Simulation summary

When Cs4RbKSb2 [P-6m2] is calculated with TPSS (remark: doubtful: it includes the strain energy of another functional's geometry), the E_f is -0.4 eV/atom.